First-principles data

LaCu₂BiO₂Se₂ in No. 99 / PBEsol / lowest zone-center optical phonon frequency (negative if imaginary): 52.51 cm^-1